Calculated properties

We ran DFT-r2SCAN on trigonal AgLaCaF₆ (P3) and found that its average partial charge on silver by Bader partitioning is 0.78 e, its average partial charge on calcium by Bader partitioning is 1.71 e, its average partial charge on lanthanum by Bader partitioning is 2.35 e and its average partial charge on fluorine by Bader partitioning is -0.81 e.
When orthorhombic Zn₂CuNi (Cmmm) is calculated with DFT-r2SCAN, the average partial charge on nickel by Bader partitioning is -0.26 e, the average partial charge on copper by Bader partitioning is -0.13 e and the average partial charge on zinc by Bader partitioning is 0.20 e.
We ran DFT-r2SCAN on monoclinic CuSrF₅ (C2/c) and found that its average partial charge on strontium by Bader partitioning is 1.75 e, its average partial charge on copper by Bader partitioning is 1.78 e and its average partial charge on fluorine by Bader partitioning is -0.71 e.
When Ti2RhAu (P4/mmm) is calculated with DFT-r2SCAN, the average partial charge on titanium by Bader partitioning is 1.36 e, the average partial charge on rhodium by Bader partitioning is -1.48 e and the average partial charge on gold by Bader partitioning is -1.23 e.